First-principles data

[RPBE//r²SCAN+rVV10] bulk ZnF2 [P42/mnm], etch reaction ZnF2(s) + 2 Hacac(g) → Zn(acac)2(g) + 2 HF(g) (remark: only r2SCAN+rVV10 has a lab check's verdict): overall reaction energy per atom removed = 0.75 eV
[r2SCAN] tetragonal (P42/nmc) ZrO2 co-doped with 3.12 at.% Al and 3.12 at.% Ta (cation basis), 0 GPa, Zr30AlTaO64 quasirandom supercell, single configuration (remark: not checked against measurements): mean optical permittivity = 5.02
[RPBE on rescaled r²SCAN geometries] columbium [Im-3m], freestanding nanowire (growth direction [110], diameter 1.09 nm), 24 atoms per unit cell (remark: this method missed its lab check on elements' work functions): work function = 3.44 eV
[RPBE-D3//r²SCAN+rVV10] AlEt3 adsorbed on β-Si3N4(0001) with 6.0 F and 6.0 NH per nm², non-dissociative adsorption, θ = 0.67 nm⁻² (remark: not checked against measurements; counts from the monomer, though the vapour can be largely dimers; at best metastable, as a reacted form is lower in r2SCAN+rVV10): adsorption energy (negative if bound) = -0.70 eV
[B2GP-PLYP-D3(BJ)//ωB97X-D3(BJ)] InF(OH)⁺ + OH + 2e⁻ channel in electron ionization of gas-phase InF(OH)2 (remark: not checked against measurements): thermochemical threshold energy at 0 K = 11.80 eV
[r²SCAN+rVV10 on rev-vdW-DF2 geometries] clean Pt(111) single-crystal surface, ordered monolayer of the thiol C11H24S (R-SH → RS* + ½ H2, R = undecyl), areal density 4.28 nm⁻², 2-molecule supercell (remark: this kind of calculation missed its lab check; such changes were mostly too negative): change in work function on coating = -2.26 eV
[LDA] Nd-doped wurtzite GaN with Nd on 4.17% of cation sites, unstressed, one Ga46Nd2N48 SQS, +P to −P along the lowest unconstrained path located, 48 f.u. switched (remark: not checked against measurements): switching barrier = 110.4 meV per formula unit
[PBEsol] Al0.67Sc0.33N:As (wurtzite, 2.08% of anion sites substituted), 0 GPa, Al32Sc16N47As quasirandom supercell, single configuration, one polar domain (remark: the same calculation in r2SCAN+rVV10 missed its lab check): piezoelectric constant d33 = 24.4 pm/V, piezoelectric constant d31 = -8.7 pm/V, piezoelectric constant d15 = -2.7 pm/V, piezoelectric constant d33,f of a clamped film (along c) = 13.11 pm/V
[r²SCAN with a full core hole] non-crystalline InGaZnO4 formed by cooling at 3 kelvin per picosecond, O atom (neighbours In at 2.02 Å (which has 5 O), In at 2.05 Å (5 O), In at 2.17 Å (5 O); 2.24 Å from the defect) at an O vacancy (charge +2; the missing O was bonded to 3 In; nearest metals In at 2.3 Å, In at 2.6 Å, In at 2.7 Å, Ga at 2.8 Å and Ga at 3.1 Å), broadening of 1 eV, energy axis shifted so the ZnO peak matches experiment (remark: such values missed their lab check; a learned potential made the glass): onset of the O K-edge absorption (where the cross-section reaches 0.25 Mb) = 531.17 eV, centroid of the O K-edge absorption (over 528 to 548 eV) = 538.27 eV, peak energy of the O K-edge absorption (1st of 3 peaks) = 532.8 eV, peak energy of the O K-edge absorption (2nd of 3 peaks) = 536.6 eV, peak energy of the O K-edge absorption (3rd of 3 peaks) = 538.2 eV
[PBE0-D3(BJ)/SMD//B3LYP-D4] the aqueous oxidation of the Si-Si bond of SiH(OH)-SiH2 in the ring SiH(OH)(SiH2)3 (a cluster model of amorphous silicon) by HO2⁻, 3 further explicit waters, etchant at 1 mol/L, multistep oxidation (remark: this method missed its lab check): Gibbs energy of the reactant complex relative to the separated reactants (25 °C) = -14.1 kJ/mol, Gibbs energy of the first transition state relative to the separated reactants (Si-O forms, 25 °C) = 16.6 kJ/mol, Gibbs energy of the intermediate relative to the separated reactants (adduct, 25 °C) = -12.0 kJ/mol, Gibbs energy of the second transition state relative to the separated reactants (Si-O forms, Si-Si breaks, O-O breaks and H transfer, 25 °C) = -9.8 kJ/mol, Gibbs energy of the product complex relative to the separated reactants (25 °C) = -549.9 kJ/mol
[PBEsol] W segregated at the Σ9 (114)[1-10] symmetric tilt grain boundary in bcc Mo, 0.84 nm² per solute atom (remark: only its sign in r2SCAN was checked against measurements): Rice-Wang change in the work of separation per solute atom (negative if embrittling) (solute at its most stable site on either fracture surface) = -0.03 eV
[r2SCAN] elemental silicon, interstitial manganese, total magnetic moment 5 μB for q = +2 and 4 μB for q = +1 (remark: this method missed its lab check): transition level above valence band (+2/+1) = 0.03 eV, transition level below conduction band (+2/+1) = 0.75 eV [experimental value: Si (Fd-3m): defect level above the valence band = 0.25 eV (for Mn, double donor +/++, interstitial), defect level above the valence band = 0.24 eV (for Mn, interstitial Mn, double donor, +/++ transition)]
[r2SCAN] iridium [Fm-3m], P_i migration, P in 4-fold Ir coordination at the rate-determining saddle point for three-dimensional diffusion: Bader charge of P = 1.22 e, Bader volume of P = 7.7 Å³
[harmonic transition-state theory on rev-vdW-DF2] dissociation of adsorbed OH into adsorbed H and O on Si-terminated NbSi2(10-12) (remark: this method missed its lab check on barriers; the surface itself rearranges): log10 of the backward rate constant in s⁻¹ (300 °C, per site at unit coverages) = 0.3
[r²SCAN+rVV10] free-standing Hf0.5Zr0.5O2 slab (parent phase: polar orthorhombic Pca21, orientation: (001), cation layers: 6), each surface takes up 3 H2O per 26 Å² cell, polar direction c, Hf and Zr ordered in alternate layers, face polarities refer to the film as cut (remark: not checked against measurements; the film left that phase as it relaxed, and what it became depends on the search): effective coordination number in cation layer 1 (counted from the polarization's positive face) = 7.5, effective coordination number in cation layer 2 (counted from the polarization's positive face) = 6.1, effective coordination number in cation layer 3 (counted from the polarization's positive face) = 6.5, effective coordination number in cation layer 4 (counted from the polarization's positive face) = 6.5, effective coordination number in cation layer 5 (counted from the polarization's positive face) = 6.1, effective coordination number in cation layer 6 (counted from the polarization's positive face) = 7.5
[harmonic transition-state theory on RPBE//rev-vdW-DF2] reaction Co(acac)* + H* → Co* + Hacac* on Co(0001), Hacac: acetylacetone (enol), acac: acetylacetonate (remark: only an estimate, as no saddle converged): log10 of the forward rate constant in s⁻¹ (200 °C, per site at unit coverages) = -1.9, log10 of the forward rate constant in s⁻¹ (300 °C, per site at unit coverages) = 0.7, log10 of the forward rate constant in s⁻¹ (400 °C, per site at unit coverages) = 2.5, log10 of the backward rate constant in s⁻¹ (300 °C, per site at unit coverages) = 8.1